| Formula | Symmetry | Method | αc (300 K, PBEsol) [ppm/K] |
|---|---|---|---|
| CCoY | P4_2/mmc | PBEsol, quasi-harmonic to first order | 14.7 |